Computed values

Within DFT (r2SCAN), cleavage along the (111) plane of Al1 Ru1 (Pm-3m) (cleaved between atomic layers 0.86 Å apart, one surface Ru-terminated and the other Al-terminated) is found to have an areal density of broken bonds of 78.0 per nm² and an elastic stiffness C′_33 (x′_3 along the plane normal) of 400 GPa.
Within DFT (r2SCAN), cleavage along the (311) plane of Al (Fm-3m) (bulk interplanar distance at the cut d = 1.20 Å) is found to have an areal density of broken bonds of 53.1 per nm² and an elastic stiffness C′_33 (x′_3 along the plane normal) of 150 GPa.
Within DFT (r2SCAN), cleavage along the (100) plane of Si (Fd-3m) (bulk interplanar distance at the cut d = 1.36 Å) is found to have an areal density of broken bonds of 13.5 per nm² and an elastic stiffness C′_33 (x′_3 along the plane normal) of 169 GPa.
Within DFT (r2SCAN), cleavage along the (100) plane of Pb1 Te1 (Fm-3m) (cleavage across an interplanar gap of 3.27 Å, exposing Pb and Te atoms on each side) is found to have an areal density of broken bonds of 9.4 per nm² and an elastic stiffness C′_33 (x′_3 along the plane normal) of 114 GPa.
Within DFT (r2SCAN), cleavage along the (211) plane of Al1 Ni1 (Pm-3m) (cleavage across an interplanar gap of 1.17 Å, exposing Ni and Al atoms on each side) is found to have an areal density of broken bonds of 79.8 per nm² and an elastic stiffness C′_33 (x′_3 along the plane normal) of 324 GPa.
Cleavage along the (001) plane of Ni1 Si1 (Pnma) (MnP-type cell with c > a > b, cleaved at a 0.93 Å layer spacing, leaving Si atoms topmost on each face) was studied in DFT (r2SCAN), where its areal density of broken bonds equals 46.8 per nm² and its elastic stiffness C′_33 (x′_3 along the plane normal) equals 257 GPa.
Cleavage along the (11-20) plane of Li1 Nb1 O3 (R3c) (LiNbO3-type structure, a corrugated cut whose sides interlock by 0.73 Å, with O outermost on both sides) was studied in DFT (r2SCAN) (remark: this cut was chosen for its relaxed work, and a flat one may break fewer bonds), where its areal density of broken bonds equals 29.1 per nm².
Within DFT (r2SCAN), cleavage along the (111) plane of Ce1 O2 (Fm-3m) (CaF2 prototype, two O-terminated surfaces, initial interplanar distance 1.57 Å at the cleavage plane) is found to have an areal density of broken bonds of 39.0 per nm² and an elastic stiffness C′_33 (x′_3 along the plane normal) of 264 GPa.